DFT results

When MnNi9Sb2 (P4/mmm) is calculated with DFT-r2SCAN, the shear modulus G is 83.8 GPa, the Young's modulus E is 218 GPa, the Poisson ratio (ν) is 0.30, the ρ is 9.42 g/cm³, the incompressibility K is 183 GPa and the elastic anisotropy index Aᵁ is 0.26.

When NaLaMgH6 (P3) is calculated with DFT-r2SCAN, the mean atomic volume is 11.1 Å3/atom.

When La3RuPt (P21/c) is calculated with DFT-r2SCAN, the ΔEf is -0.67 eV per atom.

We ran DFT-r2SCAN on Y5Sc4Rh4 (I4/m) and found that its CIELAB lightness L* is 74, its CIELAB a* (+ red, − green) is 3, its colour coordinate b* is -3 and its C* value in CIELAB color space is 4.

We ran DFT-r2SCAN on MgIn6Sn2 (P-3m1) and found that its mean Bader atomic volume of magnesium is 10.4 Å^3, its mean Bader atomic volume of indium is 27.5 Å^3 and its mean Bader atomic volume of tin is 31.2 Å^3.

We ran DFT-r2SCAN on Ba2Ir2Zn3Ga (Cm) and found that its ωp is 3.56 eV, its rms electron group velocity at EF is 4.40 ×10⁵ m/s, its figure of merit ρ0λ is 18.5 ×10⁻¹⁶ Ω m², its minimum plasma frequency is 2.52 eV, its ħω_p (max) is 4.19 eV and its ρλ along the most favorable axis is 13.2 ×10⁻¹⁶ Ω m².

We ran DFT-r2SCAN on Co2RhAl8 (Immm) and found that its interband part of Im ε(ω) at a photon energy of 0.5 eV is 47, its interband part of Im ε(ω) at a photon energy of 0.75 eV is 57, its interband part of Im ε(ω) at a photon energy of 1 eV is 25, its interband part of Im ε(ω) at a photon energy of 1.25 eV is 17, its interband part of Im ε(ω) at a photon energy of 1.5 eV is 17 and its interband part of Im ε(ω) at a photon energy of 2 eV is 17.

When Sr3ScHf2O9 (P-3m1) is calculated with DFT-r2SCAN, the mean atomic volume is 13.9 Å3/atom.

We ran DFT-r2SCAN on Ce3PbSn6 (Cmmm) and found that its mean atomic volume is 27.9 Å3/atom.

When Y3Mg3NiPt2 (P-62m) is calculated with DFT-r2SCAN, the EFG tensor eigenvalue Vzz for Y is 3.26 ×10²¹ V/m², the EFG asymmetry (Y) is 0.27, the EFG tensor eigenvalue Vzz for Mg is 0.50 ×10²¹ V/m², the EFG asymmetry (Mg) is 0.89, the unsigned quadrupole coupling constant (QCC) of Mg is 2.43 MHz and the highest-frequency Mg NQR line is 0.653 MHz.

When PtHg4 (Im-3m) is calculated with DFT-r2SCAN, the N(EF) with SOC is 0.21 per eV per atom.

We ran r2SCAN+rVV10 on PdSBr2 (P-1) and found that its hole effective mass at 9° from [011] is 0.61 m₀, its hole effective mass at 13° from [1−11] is 3.7 m₀ and its hole effective mass at 11° from the a* axis is 6.2 m₀.

When CoPdAs6 (C2/m) is calculated with DFT-r2SCAN, the ωp is 2.37 eV, the rms electron group velocity at EF is 3.27 ×10⁵ m/s, the figure of merit ρ0λ is 31.3 ×10⁻¹⁶ Ω m², the minimum plasma frequency is 2.25 eV, the ħω_p (max) is 2.51 eV and the ρλ along the most favorable axis is 27.9 ×10⁻¹⁶ Ω m².

We ran r2SCAN+rVV10 on NaSn2Sb2 (R-3m) and found that its electronic density of states at the Fermi level N(EF) is 0.45 per eV per atom.

When MgPdGa (Pnma) is calculated with DFT-r2SCAN, the mean atomic volume is 16.4 Å3/atom.

When Sc5HfAl3 (P63/mcm) is calculated with DFT-r2SCAN, the ωp is 2.24 eV, the rms electron group velocity at EF is 2.12 ×10⁵ m/s, the figure of merit ρ0λ is 23.2 ×10⁻¹⁶ Ω m², the minimum plasma frequency is 1.62 eV, the ħω_p (max) is 3.12 eV and the ρλ along the most favorable axis is 12.0 ×10⁻¹⁶ Ω m².

When BaMgCu (P-62m) is calculated with DFT-r2SCAN, the unsigned quadrupole coupling constant (QCC) of Mg is 3.58 MHz and the highest-frequency Mg NQR line is 0.968 MHz.

When Mg4Cu (I4/m) is calculated with DFT-r2SCAN, the interband part of Im ε(ω) at a photon energy of 0.5 eV is 91, the interband part of Im ε(ω) at a photon energy of 0.75 eV is 70, the interband part of Im ε(ω) at a photon energy of 1 eV is 60, the interband part of Im ε(ω) at a photon energy of 1.25 eV is 46, the interband part of Im ε(ω) at a photon energy of 1.5 eV is 38 and the interband part of Im ε(ω) at a photon energy of 2 eV is 14.

When La3Cu4Si4 (Immm) is calculated with DFT-r2SCAN, the interband ε2 averaged over 800–2500 nm is 19.

When V4GaC2 (Cmcm) is calculated with DFT-r2SCAN, the mean atomic volume is 11.2 Å3/atom.

We ran r2SCAN+rVV10 on Cs2ZnBiH (P21/m) and found that its mean Bader atomic volume of cesium is 43.1 Å^3, its mean Bader atomic volume of zinc is 23.1 Å^3, its mean Bader atomic volume of bismuth is 56.1 Å^3 and its mean Bader atomic volume of hydrogen is 14.5 Å^3.

When Sr3Zn5 (C2/m) is calculated with DFT-r2SCAN, the electronic density of states at the Fermi level N(EF) is 0.63 per eV per atom.

When La2RhAu (Amm2) is calculated with DFT-r2SCAN, the K0 is 72 GPa.

We ran DFT-r2SCAN on TiPdAg2 (P4mm) and found that its net magnetization is 0.00 Bohr magnetons per atom.